formula, space group, theory, result
La4AsTe3, "R-3m, no. 166", r2SCAN+rVV10, nearest neighbours (La–As) 3.06 Å; nearest neighbours (La–Te) 3.20 Å
LaCeRu2Sn2, "Cm, no. 8", r2SCAN, nearest neighbours (Ce–Ru) 2.23 Å; nearest neighbours (La–Ru) 2.64 Å; nearest neighbours (Ru–Sn) 2.68 Å
La2FeC2, "Pnma, no. 62", r2SCAN, nearest neighbours (Fe–C) 1.80 Å; nearest neighbours (La–C) 2.59 Å
Mg2Pt3In2, "R-3m, no. 166", r2SCAN, nearest neighbours (Mg–Pt) 2.68 Å; nearest neighbours (Pt–In) 2.69 Å